DFT results

crystal & case & method & remark & minimum bond distance r$_{min}$(Ti–O) [Å] & d$_{max}$(Ti–O) [Å] & distance from Ti to the nearest surface O atom [Å] & maximum Ti–O bond distance to the substrate [Å] & z coordinate relative to the highest non-hydrogen atom of the slab without adsorbate [Å] \\
\hline
(001)-oriented anatase TiO$_2$ after surface hydroxylation (4.7 × 10¹⁴ terminal OH groups/cm²) & Ti atom (in C6H15O3Ti; bonded to 3 O, and to 2 O of the surface) of the adsorbed product of the step O-H* + Ti(OEt)4 → O-Ti(OEt)3* + EtOH, surface coverage 0.78 nm⁻² & r2SCAN+rVV10 & the real surface's full reconstruction is left out; the product may have lower forms & 1.78 & 1.98 & 1.84 & 2.11 & 0.9 \\